{"formula": "zinc-blende aluminum monophosphide", "sg": "F-43m, no. 216", "case": "tin on the aluminum site", "xc": "DFT (r2SCAN)", "remark": "this charge state isn't settled", "distance from the Sn atom to its nearest neighbour, P (charge 0) [Å]": 2.54, "displacement of the Sn atom from the lattice site (charge 0) [Å]": 0.15}